{"compound": "Ca2FePbO6", "space_group": "I4/m", "method": "DFT (PBEsol)", "remark": "not the ground state", "atomic volume [Å³/atom]": 12}
{"compound": "Rb3TaSeTe3", "space_group": "R3m", "method": "DFT (PBEsol)", "lowest Γ-point phonon frequency excluding acoustic modes (imaginary reported as negative) [cm-1]": 36.01, "ε∞ (isotropic average)": 4.866, "isotropically averaged refractive index n(λ → ∞)": 2.206}
{"compound": "AuCu2GeTe4", "space_group": "Ama2", "method": "SevenNet-0 (machine-learned potential)", "bulk modulus [GPa]": 52}
{"compound": "ordered Ga0.8Al0.2P0.4As0.6", "space_group": "Imm2", "method": "r2SCAN+rVV10", "electron effective mass m* [m0]": 0.35}
{"compound": "Al3BN4", "space_group": "Imm2", "method": "HSE06 hybrid DFT", "calculated Eg (direct) [eV]": 4.317}
{"compound": "K3AuSn4", "space_group": "Pmmn", "system": "at 1 GPa", "method": "HSE06 hybrid DFT", "atomic volume [Å³/atom]": 35}
{"compound": "Ba2ScS4", "space_group": "I4/mmm", "method": "DFT (PBEsol)", "remark": "doubtful: the average over energy may be far from the value at the Fermi level itself, and can even change the other way", "DOS within ~0.2 eV of EF [states/eV per atom]": 1.030}
{"compound": "TiAlO3", "space_group": "Pnma", "system": "+3% uniaxial strain along [010]", "method": "PBEsol+DMFT", "largest long-lived d-shell local moment in the paramagnetic state [μ_B]": 0.970, "maximum instantaneous local moment of a d shell [μ_B]": 1.318}
{"compound": "Co2NiSiO4", "space_group": "Fmm2", "method": "r2SCAN meta-GGA", "highest spin moment of any atom [μ_B]": 2.380}
{"compound": "B4NP2As", "space_group": "Pmm2", "method": "SevenNet-l3i5 (machine-learned potential)", "remark": "doubtful: it relaxed to a cell whose proportions differ from the given one's by over 8%", "formation energy per atom [eV atom⁻¹]": -0.1}
{"compound": "TcCl6", "space_group": "P-31m", "method": "rev-vdW-DF2", "DOS within ~0.2 eV of EF [states/eV per atom]": 0.630, "spin polarization around the Fermi energy [%]": 59.38, "highest spin moment of any atom [μ_B]": 0.799}
{"compound": "NbSn2S2Se4", "space_group": "P3m1", "method": "DFT-LDA", "DOS within ~0.2 eV of EF [states/eV per atom]": 0.603}